Q: What does r2SCAN+U give for FeCsSi₂O₆ (P1)?
A: The average volume per atom is 16 Å3/atom.